When an O atom (bonded to 1 In and 2 Ga; 3.73 Å from the defect) at an O vacancy holding two H (charge +2; as one H on metal and a hydroxyl; the missing O was bonded to 3 Ga; nearest metals Ga at 2.0 Å, Ga at 2.1 Å, Ga at 2.3 Å, Ga at 2.8 Å and Ga at 3.1 Å) in amorphous In-Ga oxide (In:Ga = 1:2) is calculated with HSE06 on r²SCAN geometries (remark: such values missed their lab check; a learned potential made the glass), the ¹⁷O quadrupole coupling C_Q (eQV_zz/h) is 5.37 MHz. When an O atom (bonded to 1 In and 2 Ga; 2.94 Å from the defect) at an O vacancy (charge +2; the missing O was bonded to 4 In; nearest metals In at 2.4 Å, In at 2.4 Å, In at 2.6 Å, In at 2.7 Å and Ga at 3.3 Å) in amorphous In-Ga-Zn oxide (In:Ga:Zn = 3:2:1) is calculated with HSE06 on r²SCAN geometries (remark: such values missed their lab check; a learned potential made the glass; includes a lasting rearrangement of the glass), the ¹⁷O quadrupole coupling C_Q (eQV_zz/h) is 5.89 MHz. We ran LAK on r²SCAN geometries on an O atom (bonded to 2 Ga and 1 Zn at 1.81 to 2.07 Å) in amorphous oxide of Ga and Zn in the atomic ratio 2:1 (defect-free, quenched sample 4) (remark: such values missed their lab check; a learned potential made the glass) and found that its ¹⁷O quadrupole coupling C_Q (eQV_zz/h) is 4.96 MHz. We ran LAK on r²SCAN geometries on an O atom (bonded to 3 In and 1 Zn at 1.95 to 2.26 Å) in amorphous oxide of In and Zn in the atomic ratio 2:1 (defect-free, quenched sample 5) (remark: such values missed their lab check; a learned potential made the glass) and found that its ¹⁷O quadrupole coupling C_Q (eQV_zz/h) is -2.02 MHz. When an O atom (bonded to 2 Ga and 1 Zn; 3.49 Å from the defect) at an O vacancy (charge 0; the missing O was bonded to 3 Ga; nearest metals Ga at 1.5 Å, Ga at 1.6 Å, Ga at 2.3 Å, Ga at 3.4 Å and Ga at 3.4 Å) in amorphous Ga-Zn oxide (Ga:Zn = 5:1) is calculated with LAK on r²SCAN geometries (remark: such values missed their lab check; a learned potential made the glass), the ¹⁷O quadrupole coupling C_Q (eQV_zz/h) is 3.77 MHz. When an O atom (neighbours Ga at 1.89 Å (which has 5 O), Ga at 1.91 Å (4 O), In at 2.20 Å (5 O); 2.2 Å from the defect) at an O vacancy holding one H (charge +1; as H on metal; the missing O was bonded to 3 Ga; nearest metals Ga at 1.9 Å, Ga at 2.1 Å, Ga at 2.4 Å, Ga at 3.4 Å and Ga at 3.6 Å) in amorphous In-Ga oxide (In:Ga = 1:5) is calculated with LAK on r²SCAN geometries (remark: such values missed their lab check; a learned potential made the glass; includes a lasting rearrangement of the glass), the ¹⁷O quadrupole coupling C_Q (eQV_zz/h) is 5.47 MHz and the electric field gradient asymmetry parameter is 0.49. We ran HSE06 on r²SCAN geometries on an O atom (bonded to 2 In and 1 Ga; 2.82 Å from the defect) at an O vacancy (charge 0; the missing O was bonded to 1 In and 2 Ga; nearest metals Ga at 1.6 Å, In at 1.7 Å, Ga at 2.2 Å, Zn at 2.9 Å and In at 3.1 Å) in amorphous InGaZnO_x (In/Ga/Zn molar ratio 2/3/1) (remark: such values missed their lab check; a learned potential made the glass) and found that its ¹⁷O quadrupole coupling C_Q (eQV_zz/h) is 6.09 MHz. We ran r²SCAN with semicore states on an O atom (bonded to 2 In and 2 Ga at 1.88 to 2.45 Å) in amorphous In-Ga oxide (In:Ga = 2:1) (defect-free, quenched sample 7) (remark: such values missed their lab check; a learned potential made the glass) and found that its ¹⁷O quadrupole coupling C_Q (eQV_zz/h) is -2.08 MHz.